Calculations on NbWB4 (R-3m) (2 + 2 superlattice) with GGA-PBEsol yield a calculated E_gap of 0.00 eV.
Calculations on BaSr2TeSeS (P1) (2 + 2 superlattice) with HSE yield a V/N of 33.9 Å^3/atom.
With GGA-PBEsol, we obtain for CsAgCdSe2 (I-4m2) an enthalpy of formation of -0.68 eV/atom.
Calculations on TiNbCu4Al2 (P4/mmm) (1 + 1 superlattice) with GGA-PBEsol yield a magnetic moment per atom of 0.07 μB/atom.